First-principles data

Calculations on a surface Al atom (bonded to 5 O, and to N of the adsorbate; 1.8 Å below the adsorbate-free surface's top heavy atom) beside intact adsorbed Mo(NMe2)4 on amorphous Al2O3 with a surface OH density of 7.2 nm⁻² (adsorbed at a surface density of 0.90 × 10¹⁴ per cm²) with HSE06 ΔSCF on r2SCAN+rVV10 geometries (remark: its lab check passed, but had no case like this; one small patch, and a learned potential made the glass; the surface is metastable, as it has a lower form; at best metastable, as a reacted form is lower) yield a binding energy offset of the aluminum 2p3/2 photoemission peak from the substrate's own peak of 0.28 eV.